formula & space group & functional & remark & formation energy [eV/atom] \\
\hline
MoRu7 & Fmm2 & HSE06 hybrid DFT & doubtful: it includes the strain energy of another functional's geometry & 0.0 \\